First-principles data

We ran GGA-PBEsol on pyrite FeS2 (Pa-3) (remark: doubtful: the gap is so narrow that the bands may be inverted) and found that its electron effective mass is 0.34 m_e.
When rhombohedral Li<sub>2</sub>VNbO<sub>6</sub> (R3, No. 146) (with the lattice vectors of Li<sub>2</sub>TaNbO<sub>6</sub>) is calculated with DFT-LDA (remark: doubtful), the electron effective mass is 2.04 m_e.